DFT results

* MnTe2 in Fd-3m, (001) surface, 8.2 Å film: DFT (PBE) γ<sub>surf</sub> 0.3 J m-2
* auricupride (Cu<sub>3</sub>Au), neutral Au-on-Cu antisite defect (Au<sub>Cu</sub>), cell size N<sub>atoms</sub> = 32: DFT (PBE) average DOS within approximately ±0.4 eV of the Fermi level 0.304 states/eV per atom
* LuAlO<sub>3</sub> in R3c: PBE+D3(BJ) calculated E<sub>gap</sub> 5.0 eV
* NaPd<sub>2</sub>O<sub>3</sub> in R-3m: DFT (PBE) density 5.148 g/cc, mean nearest-neighbour (NN) spacing 2.118 Å, unit-cell parameter a 6.147 Å, length of lattice vector c 16.79 Å, average bond length from Na to its 6 closest atoms 2.499 Å
* WSe2 in P63/mmc, under -4.5% of biaxial strain in the (0001) plane: PBE+D3(BJ) unit-cell parameter a 3.133 Å, length of lattice vector c 13.00 Å [observed: unstrained WSe2 (hexagonal, P63/mmc): a = 3.29, c = 12.95 Å]
* LaSc<sub>7</sub> in P-6m2: DFT (PBEsol) calculated E<sub>gap</sub> 0.0 eV
* Ag in Fm-3m, (001) surface, 4.1 Å film: revPBE WF 4.2 eV [observed: work function 4.64 eV (fcc, single crystal, (001) face)]
* SnPtS<sub>4</sub> in P2/m: PET-OMat-S+D3(BJ) (machine-learned potential) shear modulus (VRH average) 31.26 GPa, Hill-averaged Young's modulus 77.01 GPa, ν (Hill average) 0.232
* CsCaH<sub>3</sub> in R-3m, Y dopant on a Ca site (Y<sub>Ca</sub>), biaxially strained by -1% in the ordered crystal's own (111) plane, 1 out of 7: MACE-MPA-0+D3(BJ) (machine-learned potential) substitutional energy 0.1 eV
* SnPb<sub>5</sub>S<sub>4</sub>Se<sub>2</sub> in P2/m, neutral Sn-on-Se antisite defect (Sn<sub>Se</sub>) (site 1 of 2), cell size N<sub>atoms</sub> = 24: DFT (r2SCAN) average outward relaxation of the first-neighbor shell around the defect 0.007 Å, largest displacement magnitude among host-lattice atoms 0.120 Å
* CaAl<sub>2</sub>Si<sub>2</sub> in P-3m1, Fe dopant on an Al site (Fe<sub>Al</sub>), 1/12 substitution: DFT (PBE) substitutional energy 0.8 eV
* CdHg3STe3 in Pmm2: r2SCAN+D4 calculated E<sub>gap</sub> 0.0 eV
* Al<sub>2</sub>ZrO<sub>5</sub> in Cmcm: mBJ effective mass of electrons 4.28 m₀
* Mg2Pt2TiMnO8 in C2/m: PET-OMat-S (machine-learned potential) (remark: doubtful: the cell and its end members may not have kept one structure) formation energy referenced to the Imma phases of MgPtTiO<sub>4</sub> and MgPtMnO<sub>4</sub> -9.219 meV atom⁻¹
* AlCu(10-10) surface in R-3m, 6.4-Å-thick slab: revPBE calculated E<sub>gap</sub> 0.0 eV [observed: bulk AlCu (C2/m): band gap 0 eV (metallic, no gap)]
* FeNiZnSn(110) surface in P4mm, 4.3-Å-thick slab: DFT (PBE) WF 4.4 eV